{"compound": "CeRhIn5", "space_group": "P4/mmm", "system": "-1.2% biaxial strain in the (001) plane", "method": "DFT (PBE)", "net spin moment [μB/atom]": 0.12}
{"compound": "ErYGaCd", "space_group": "F-43m", "method": "DFT (PBEsol)", "net spin moment [μB/atom]": 0.62}
{"compound": "GdPtHgMg", "space_group": "F-43m, cubic", "system": "in the unit cell of GdPtHgCd", "method": "DFT (PBEsol)", "net spin moment [μB/atom]": 1.79}
{"compound": "PdNi2", "space_group": "P-3m1", "method": "DFT (PBE)", "net spin moment [μB/atom]": 0.56}